Simulation summary

Crystal, System, Functional, Remark, Oxygen-17 quadrupolar coupling C_Q [MHz]
am-InGaZnO4, "O atom (bonded to 1 Ga and 3 Zn; 1.80 Å from the defect) at interstitial H (charge -1; as a hydroxyl; nearest metals Zn at 2.3 Å, Ga at 2.4 Å, Zn at 2.6 Å, Ga at 2.7 Å and Zn at 2.7 Å)", LAK on r2SCAN geometries, "such values missed their lab check; a learned potential made the glass; the structure isn't a minimum in HSE06; it may ionize in a larger cell; metals trap two of the electrons, and in HSE06 such forms are almost never as stable as charge +1; includes a lasting rearrangement of the glass", -1.37